Within Boltzmann equation in PET-OMat, on a structure that the potential relaxed and DFT didn't, rhombohedral Mg4O5V (space group R-3m) (temperature: 300) (remark: without scattering by spins) is found to have a κ_lat along the b axis at room temperature from the phonon Boltzmann equation with a machine-learned potential of 22.59 W/m-K and a c-axis phonon thermal conductivity κ_ph at room temperature (Boltzmann transport equation, MLFF) of 15.44 W/m-K.